{"formula": "Rh6Zn5Ga", "sg": "Cmmm", "xc": "r2SCAN", "ρ(300 K) for 8 nm × 8 nm wire (r2SCAN, SOC-corrected where applicable) [uOhm cm]": 14.8, "electron momentum relaxation time at 300 K (Drude model) [fs]": 25.8, "Ziman resistivity ρ_e-ph at T = 77 K (r²SCAN plus SOC correction, if any) [uOhm cm]": 0.70, "unscreened plasma frequency ω_p from the r²SCAN functional [eV]": 6.71, "phonon-limited TCR at 300 K (r2SCAN, including any SOC correction) [% per K]": 0.357, "resistivity along the most resistive direction divided by that along the least resistive (r²SCAN, any spin-orbit correction included)": 1.06}
{"formula": "TmZr5", "sg": "No. 189", "xc": "r2SCAN", "ρ(300 K) for 8 nm × 8 nm wire (r2SCAN, SOC-corrected where applicable) [uOhm cm]": 68.5, "r2SCAN Drude scattering time τ of electrons at 300 K, including any SOC correction [fs]": 10.1, "Ziman resistivity ρ_e-ph at T = 77 K (r²SCAN plus SOC correction, if any) [uOhm cm]": 8.85, "plasma frequency (r2SCAN, with any SOC correction) [eV]": 3.13, "phonon-limited TCR at 300 K (r2SCAN, including any SOC correction) [% per K]": 0.353, "ρ_max/ρ_min over crystal directions": 1.35}
{"formula": "Ti3GaC2", "sg": "P63/mmc", "case": "spin-orbit: if heavy", "xc": "r2SCAN", "ρ(300 K) for 8 nm × 8 nm wire (r2SCAN, SOC-corrected where applicable) [uOhm cm]": 24.4}
{"formula": "GeOZr3", "sg": "No. 63", "xc": "r2SCAN", "ρ(300 K) for 8 nm × 8 nm wire (r2SCAN, SOC-corrected where applicable) [uOhm cm]": 47.8, "r2SCAN Drude scattering time τ of electrons at 300 K, including any SOC correction [fs]": 13.0, "Ziman resistivity ρ_e-ph at T = 77 K (r²SCAN plus SOC correction, if any) [uOhm cm]": 4.98, "plasma frequency (r2SCAN, with any SOC correction) [eV]": 3.01, "phonon-limited temperature coefficient of resistivity α (300 K) [% per K]": 0.388, "resistivity along the most resistive direction divided by that along the least resistive (r²SCAN, any spin-orbit correction included)": 3.14}
{"formula": "Ca2Pd2Cd", "sg": "C2/c", "xc": "r2SCAN", "ρ(300 K) for 8 nm × 8 nm wire (r2SCAN, SOC-corrected where applicable) [uOhm cm]": 35.9, "r2SCAN Drude scattering time τ of electrons at 300 K, including any SOC correction [fs]": 17.6, "Ziman resistivity ρ_e-ph at T = 77 K (r²SCAN plus SOC correction, if any) [uOhm cm]": 3.13, "plasma frequency (r2SCAN, with any SOC correction) [eV]": 4.16, "phonon-limited TCR at 300 K (r2SCAN, including any SOC correction) [% per K]": 0.349, "resistivity along the most resistive direction divided by that along the least resistive (r²SCAN, any spin-orbit correction included)": 1.61}
{"formula": "Cu4P2Y", "sg": "No. 136", "xc": "r2SCAN", "ρ(300 K) for 8 nm × 8 nm wire (r2SCAN, SOC-corrected where applicable) [uOhm cm]": 32.3, "r2SCAN Drude scattering time τ of electrons at 300 K, including any SOC correction [fs]": 15.8, "Ziman resistivity ρ_e-ph at T = 77 K (r²SCAN plus SOC correction, if any) [uOhm cm]": 2.23, "plasma frequency (r2SCAN, with any SOC correction) [eV]": 4.25, "phonon-limited TCR at 300 K (r2SCAN, including any SOC correction) [% per K]": 0.381, "resistivity along the most resistive direction divided by that along the least resistive (r²SCAN, any spin-orbit correction included)": 1.21}
{"formula": "In8NiY2", "sg": "No. 123", "xc": "r2SCAN", "ρ(300 K) for 8 nm × 8 nm wire (r2SCAN, SOC-corrected where applicable) [uOhm cm]": 28.4, "r2SCAN Drude scattering time τ of electrons at 300 K, including any SOC correction [fs]": 11.5, "Ziman resistivity ρ_e-ph at T = 77 K (r²SCAN plus SOC correction, if any) [uOhm cm]": 3.41, "plasma frequency (r2SCAN, with any SOC correction) [eV]": 4.93, "phonon-limited TCR at 300 K (r2SCAN, including any SOC correction) [% per K]": 0.348, "resistivity along the most resistive direction divided by that along the least resistive (r²SCAN, any spin-orbit correction included)": 2.27}
{"formula": "N5Ti6", "sg": "No. 12", "xc": "r2SCAN", "ρ(300 K) for 8 nm × 8 nm wire (r2SCAN, SOC-corrected where applicable) [uOhm cm]": 52.4, "r2SCAN Drude scattering time τ of electrons at 300 K, including any SOC correction [fs]": 11.1, "Ziman resistivity ρ_e-ph at T = 77 K (r²SCAN plus SOC correction, if any) [uOhm cm]": 1.90, "plasma frequency (r2SCAN, with any SOC correction) [eV]": 3.41, "phonon-limited TCR at 300 K (r2SCAN, including any SOC correction) [% per K]": 0.481, "resistivity along the most resistive direction divided by that along the least resistive (r²SCAN, any spin-orbit correction included)": 1.19}
{"formula": "Zr4InN", "sg": "P2/m", "xc": "r2SCAN", "ρ(300 K) for 8 nm × 8 nm wire (r2SCAN, SOC-corrected where applicable) [uOhm cm]": 75.7, "r2SCAN Drude scattering time τ of electrons at 300 K, including any SOC correction [fs]": 11.4, "Ziman resistivity ρ_e-ph at T = 77 K (r²SCAN plus SOC correction, if any) [uOhm cm]": 12.93, "plasma frequency (r2SCAN, with any SOC correction) [eV]": 2.24, "phonon-limited TCR at 300 K (r2SCAN, including any SOC correction) [% per K]": 0.370, "resistivity along the most resistive direction divided by that along the least resistive (r²SCAN, any spin-orbit correction included)": 2.18}
{"formula": "Pd3S4", "sg": "R-3m", "xc": "r2SCAN", "ρ(300 K) for 8 nm × 8 nm wire (r2SCAN, SOC-corrected where applicable) [uOhm cm]": 40.8, "electron momentum relaxation time at 300 K (Drude model) [fs]": 9.9, "Ziman resistivity ρ_e-ph at T = 77 K (r²SCAN plus SOC correction, if any) [uOhm cm]": 5.78, "unscreened plasma frequency ω_p from the r²SCAN functional [eV]": 3.77, "phonon-limited TCR at 300 K (r2SCAN, including any SOC correction) [% per K]": 0.365, "resistivity along the most resistive direction divided by that along the least resistive (r²SCAN, any spin-orbit correction included)": 3.57}
{"formula": "B2 AlPd", "sg": "No. 221", "xc": "r2SCAN", "ρ(300 K) for 8 nm × 8 nm wire (r2SCAN, SOC-corrected where applicable) [uOhm cm]": 18.5, "r2SCAN Drude scattering time τ of electrons at 300 K, including any SOC correction [fs]": 9.6, "electron-phonon resistivity at 77 K in the Ziman approximation [uOhm cm]": 1.38, "plasma frequency (r2SCAN, with any SOC correction) [eV]": 8.29, "phonon-limited TCR at 300 K (r2SCAN, including any SOC correction) [% per K]": 0.355, "resistivity along the most resistive direction divided by that along the least resistive (r²SCAN, any spin-orbit correction included)": 1.00}
{"formula": "ScRh3", "sg": "Pm-3m", "xc": "r2SCAN", "ρ(300 K) for 8 nm × 8 nm wire (r2SCAN, SOC-corrected where applicable) [uOhm cm]": 24.8, "electron momentum relaxation time at 300 K (Drude model) [fs]": 9.7, "Ziman resistivity ρ_e-ph at T = 77 K (r²SCAN plus SOC correction, if any) [uOhm cm]": 2.12, "unscreened plasma frequency ω_p from the r²SCAN functional [eV]": 5.99, "phonon-limited TCR at 300 K (r2SCAN, including any SOC correction) [% per K]": 0.362, "resistivity along the most resistive direction divided by that along the least resistive (r²SCAN, any spin-orbit correction included)": 1.00}
{"formula": "C49 TiSi2", "sg": "Cmcm", "xc": "r2SCAN", "ρ(300 K) for 8 nm × 8 nm wire (r2SCAN, SOC-corrected where applicable) [uOhm cm]": 31.4, "r2SCAN Drude scattering time τ of electrons at 300 K, including any SOC correction [fs]": 25.8, "Ziman resistivity ρ_e-ph at T = 77 K (r²SCAN plus SOC correction, if any) [uOhm cm]": 1.03, "plasma frequency (r2SCAN, with any SOC correction) [eV]": 3.32, "phonon-limited temperature coefficient of resistivity α (300 K) [% per K]": 0.438, "resistivity along the most resistive direction divided by that along the least resistive (r²SCAN, any spin-orbit correction included)": 2.85}
{"formula": "CGaTi2 MAX phase", "sg": "No. 194", "xc": "r2SCAN", "ρ(300 K) for 8 nm × 8 nm wire (r2SCAN, SOC-corrected where applicable) [uOhm cm]": 19.3, "r2SCAN Drude scattering time τ of electrons at 300 K, including any SOC correction [fs]": 22.3, "Ziman resistivity ρ_e-ph at T = 77 K (r²SCAN plus SOC correction, if any) [uOhm cm]": 1.55, "plasma frequency (r2SCAN, with any SOC correction) [eV]": 3.87, "phonon-limited TCR at 300 K (r2SCAN, including any SOC correction) [% per K]": 0.419, "ρ_max/ρ_min over crystal directions": 4.91}
{"formula": "H2Li2Pd", "sg": "No. 139", "xc": "r2SCAN", "ρ(300 K) for 8 nm × 8 nm wire (r2SCAN, SOC-corrected where applicable) [uOhm cm]": 26.0, "electron momentum relaxation time at 300 K (Drude model) [fs]": 43.1, "Ziman resistivity ρ_e-ph at T = 77 K (r²SCAN plus SOC correction, if any) [uOhm cm]": 0.78, "unscreened plasma frequency ω_p from the r²SCAN functional [eV]": 3.25, "phonon-limited TCR at 300 K (r2SCAN, including any SOC correction) [% per K]": 0.560, "resistivity along the most resistive direction divided by that along the least resistive (r²SCAN, any spin-orbit correction included)": 18.39}
{"formula": "N3Sc2Zr", "sg": "No. 71", "xc": "r2SCAN", "ρ(300 K) for 8 nm × 8 nm wire (r2SCAN, SOC-corrected where applicable) [uOhm cm]": 22.3, "r2SCAN Drude scattering time τ of electrons at 300 K, including any SOC correction [fs]": 13.8, "Ziman resistivity ρ_e-ph at T = 77 K (r²SCAN plus SOC correction, if any) [uOhm cm]": 0.42, "plasma frequency (r2SCAN, with any SOC correction) [eV]": 5.62, "phonon-limited temperature coefficient of resistivity α (300 K) [% per K]": 0.514, "resistivity along the most resistive direction divided by that along the least resistive (r²SCAN, any spin-orbit correction included)": 1.13}
{"formula": "In3S4", "sg": "No. 227", "xc": "r2SCAN", "ρ(300 K) for 8 nm × 8 nm wire (r2SCAN, SOC-corrected where applicable) [uOhm cm]": 165.5, "electron momentum relaxation time at 300 K (Drude model) [fs]": 2.68, "Ziman resistivity ρ_e-ph at T = 77 K (r²SCAN plus SOC correction, if any) [uOhm cm]": 27.90, "unscreened plasma frequency ω_p from the r²SCAN functional [eV]": 3.55, "phonon-limited TCR at 300 K (r2SCAN, including any SOC correction) [% per K]": 0.352, "resistivity along the most resistive direction divided by that along the least resistive (r²SCAN, any spin-orbit correction included)": 1.00}
{"formula": "OV8", "sg": "No. 136", "xc": "r2SCAN", "ρ(300 K) for 8 nm × 8 nm wire (r2SCAN, SOC-corrected where applicable) [uOhm cm]": 30.5, "r2SCAN Drude scattering time τ of electrons at 300 K, including any SOC correction [fs]": 9.4, "Ziman resistivity ρ_e-ph at T = 77 K (r²SCAN plus SOC correction, if any) [uOhm cm]": 3.73, "plasma frequency (r2SCAN, with any SOC correction) [eV]": 3.59, "phonon-limited TCR at 300 K (r2SCAN, including any SOC correction) [% per K]": 0.397, "resistivity along the most resistive direction divided by that along the least resistive (r²SCAN, any spin-orbit correction included)": 2.44}
{"formula": "CaNNiSi", "sg": "No. 129", "xc": "r2SCAN", "ρ(300 K) for 8 nm × 8 nm wire (r2SCAN, SOC-corrected where applicable) [uOhm cm]": 34.0, "r2SCAN Drude scattering time τ of electrons at 300 K, including any SOC correction [fs]": 14.8, "Ziman resistivity ρ_e-ph at T = 77 K (r²SCAN plus SOC correction, if any) [uOhm cm]": 2.32, "plasma frequency (r2SCAN, with any SOC correction) [eV]": 3.48, "phonon-limited TCR at 300 K (r2SCAN, including any SOC correction) [% per K]": 0.420, "resistivity along the most resistive direction divided by that along the least resistive (r²SCAN, any spin-orbit correction included)": 2.23}
{"formula": "B2NbTi", "sg": "No. 38", "xc": "r2SCAN", "ρ(300 K) for 8 nm × 8 nm wire (r2SCAN, SOC-corrected where applicable) [uOhm cm]": 13.4, "r2SCAN Drude scattering time τ of electrons at 300 K, including any SOC correction [fs]": 15.9, "Ziman resistivity ρ_e-ph at T = 77 K (r²SCAN plus SOC correction, if any) [uOhm cm]": 0.68, "plasma frequency (r2SCAN, with any SOC correction) [eV]": 4.77, "phonon-limited temperature coefficient of resistivity α (300 K) [% per K]": 0.483, "resistivity along the most resistive direction divided by that along the least resistive (r²SCAN, any spin-orbit correction included)": 3.31}
{"formula": "CoLa4", "sg": "No. 141", "xc": "r2SCAN", "ρ(300 K) for 8 nm × 8 nm wire (r2SCAN, SOC-corrected where applicable) [uOhm cm]": 188.7, "electron momentum relaxation time at 300 K (Drude model) [fs]": 3.83, "Ziman resistivity ρ_e-ph at T = 77 K (r²SCAN plus SOC correction, if any) [uOhm cm]": 44.21, "unscreened plasma frequency ω_p from the r²SCAN functional [eV]": 2.56, "phonon-limited TCR at 300 K (r2SCAN, including any SOC correction) [% per K]": 0.339, "resistivity along the most resistive direction divided by that along the least resistive (r²SCAN, any spin-orbit correction included)": 1.78}
{"formula": "B3Ru7", "sg": "No. 186", "xc": "r2SCAN", "ρ(300 K) for 8 nm × 8 nm wire (r2SCAN, SOC-corrected where applicable) [uOhm cm]": 119.4, "r2SCAN Drude scattering time τ of electrons at 300 K, including any SOC correction [fs]": 4.9, "Ziman resistivity ρ_e-ph at T = 77 K (r²SCAN plus SOC correction, if any) [uOhm cm]": 19.06, "plasma frequency (r2SCAN, with any SOC correction) [eV]": 2.72, "phonon-limited TCR at 300 K (r2SCAN, including any SOC correction) [% per K]": 0.376, "resistivity along the most resistive direction divided by that along the least resistive (r²SCAN, any spin-orbit correction included)": 1.45}
{"formula": "CaOZr3", "sg": "No. 63", "xc": "r2SCAN", "ρ(300 K) for 8 nm × 8 nm wire (r2SCAN, SOC-corrected where applicable) [uOhm cm]": 42.0, "r2SCAN Drude scattering time τ of electrons at 300 K, including any SOC correction [fs]": 13.4, "Ziman resistivity ρ_e-ph at T = 77 K (r²SCAN plus SOC correction, if any) [uOhm cm]": 6.67, "plasma frequency (r2SCAN, with any SOC correction) [eV]": 2.92, "phonon-limited temperature coefficient of resistivity α (300 K) [% per K]": 0.370, "resistivity along the most resistive direction divided by that along the least resistive (r²SCAN, any spin-orbit correction included)": 3.07}
{"formula": "alpha-ThSi2-type LaSi2", "xc": "r2SCAN", "ρ(300 K) for 8 nm × 8 nm wire (r2SCAN, SOC-corrected where applicable) [uOhm cm]": 36.3, "r2SCAN Drude scattering time τ of electrons at 300 K, including any SOC correction [fs]": 8.9, "Ziman resistivity ρ_e-ph at T = 77 K (r²SCAN plus SOC correction, if any) [uOhm cm]": 2.82, "plasma frequency (r2SCAN, with any SOC correction) [eV]": 4.96, "phonon-limited TCR at 300 K (r2SCAN, including any SOC correction) [% per K]": 0.385, "ρ_max/ρ_min over crystal directions": 1.08}